Calculated properties

TlHg5Cl11 (C2/m) by r²SCAN+rVV10 shifted to the HSE06 gap → RI at 589 nm (vibration direction 4° from a) 1.92, nb(589 nm) 1.93, refractive index at 589 nm nearly normal to the ab plane 2.20